{"compound": "monoclinic zirconium oxide", "system": "Cl_{O}–V_{O} center, charge -2, spin 1/2, on the O site with 4 Zr at a mean 2.21 Å and the O site with 3 Zr at a mean 2.09 Å, about C1 symmetry, nucleus: Zr with 6 O at 2.08 to 2.28 Å, 3.28 Å from the atom with the most spin", "method": "DD-PBE0 on HSE06 geometries", "remark": "hardly checked against measurements for such a metal; much of the isotropic part may be the PAW potential's error; the isotropic part is numerically unsure by about 3 MHz; the orbital term is left out, and may be large; the isotropic part lacks core polarization", "⁹¹Zr Fermi contact term A_iso [MHz]": -1.32}
{"compound": "corundum (aluminium oxide)", "system": "Zr_{Al}, charge -1, spin 1, about C3 symmetry, nucleus: Zr with 6 O at 2.12 to 2.23 Å, part of the defect and with the most spin", "method": "PBEsol on HSE06 geometries", "remark": "hardly checked against measurements for such a metal; much of the isotropic part may be the PAW potential's error; the isotropic part is numerically unsure by about 3 MHz; the orbital term is left out, and may be large; the isotropic part lacks core polarization", "⁹¹Zr Fermi contact term A_iso [MHz]": 97.5}
{"compound": "alpha-quartz silicon dioxide", "system": "Zr_{Si}–V_{O} center, charge +1, spin 1/2, about C1 symmetry, nucleus: Zr with 3 O at 1.89 Å, part of the defect, 3.03 Å from the atom with the most spin", "method": "DFT-HSE06", "remark": "this charge is never the stable one; the isotropic part is numerically unsure by about 3 MHz; the isotropic part lacks core polarization", "⁹¹Zr Fermi contact term A_iso [MHz]": -262}
{"compound": "ordered Hf0.5Zr0.5O2", "space_group": "Pc", "system": "N_{i}, polar orthorhombic phase, Hf and Zr in alternate (001) planes, charge -2, spin 1/2, about C1 symmetry, nucleus: Zr with 7 O at 2.08 to 2.49 Å and 1 N at 2.27 Å, 2.27 Å from the atom with the most spin", "method": "DFT-HSE06", "remark": "this charge is never the stable one; the isotropic part is numerically unsure by about 3 MHz; the isotropic part lacks core polarization", "⁹¹Zr Fermi contact term A_iso [MHz]": 10.0}
{"compound": "beta-trisilicon tetranitride", "system": "Zr_{Si}, charge -1, spin 1/2, about Cs symmetry, nucleus: Zr with 5 N at 2.02 to 2.70 Å, part of the defect and with the most spin", "method": "PBEsol on HSE06 geometries", "remark": "hardly checked against measurements for such a metal; much of the isotropic part may be the PAW potential's error; the isotropic part is numerically unsure by about 3 MHz; the orbital term is left out, and may be large; the isotropic part lacks core polarization", "⁹¹Zr Fermi contact term A_iso [MHz]": 25.5}
{"compound": "m-hafnium dioxide", "system": "Zr_{Hf}, charge -1, spin 1/2, about C1 symmetry, nucleus: Zr with 7 O at 2.11 to 2.30 Å, part of the defect and with the most spin", "method": "DD-PBE0 on HSE06 geometries", "remark": "hardly checked against measurements for such a metal; much of the isotropic part may be the PAW potential's error; the isotropic part is numerically unsure by about 3 MHz; the orbital term is left out, and may be large; the isotropic part lacks core polarization", "⁹¹Zr Fermi contact term A_iso [MHz]": 87.4}